| Formula | Symmetry | Method | Result |
|---|---|---|---|
| Pt3Mn | P63/mmc | r2SCAN | shortest Mn–Pt distance 2.76 Å; minimum Pt–Pt interatomic distance 2.76 Å |
| Na3NbO4 (sodium orthoniobate) | C2/m | r²SCAN shifted to the HSE06 gap | long-wavelength limit of the optical refractive index n_∞ 1.85; electronic dielectric constant 3.41; optical constant n at 589 nm 1.88; birefringence in the long-wavelength limit 0.010; birefringence at 589 nm 0.012; V-number 33 |
| Al5InCaBa4 | P-6m2 | r2SCAN | cell volume per atom 31 Å³ per atom |
| CeCs2S2Br2 | I4/mmm | r²SCAN+rVV10 | modulus of the sulfur nuclear quadrupole coupling e²Qq/h 1.02 MHz; highest zero-field quadrupole resonance frequency of the S nuclei 0.523 MHz; electric field gradient (EFG) V_zz at bromine nuclei 6.34 ×10²¹ V/m²; EFG asymmetry parameter η at the Br site 0.00; modulus of the bromine nuclear quadrupole coupling e²Qq/h 47.3 MHz; highest zero-field quadrupole resonance frequency of the Br nuclei 23.7 MHz |